Computed values

A Ga atom (bonded to 4 O; 3.06 Å from the defect) at an O vacancy holding two H (charge 0; as two H on metals; the missing O was bonded to 1 In, 2 Ga and 1 Zn; nearest metals Ga at 2.0 Å, Ga at 2.2 Å, In at 2.3 Å, Zn at 2.8 Å and Ga at 3.4 Å) in amorphous In-Ga-Zn-O (In:Ga:Zn = 2:3:1) was studied in HSE06 on r2SCAN geometries (remark: such values missed their lab check; a learned potential made the glass), where its nuclear quadrupole coupling constant C_Q of ⁷¹Ga equals -14.7 MHz.